{"compound": "Ag2ZnSiS4", "space_group": "Pc", "method": "DFT-HSE06", "cell volume per atom [Å3/atom]": 21.2}
{"compound": "Y3InCu4O8", "space_group": "R-3m", "method": "PET-OMAD-S (machine-learned potential)", "cell volume per atom [Å3/atom]": 14.7}